First-principles data

crystal & space group & method & CBM effective mass [m0] \\
\hline
xenon & Im-3m & r2SCAN+D3(BJ) & 0.41 \\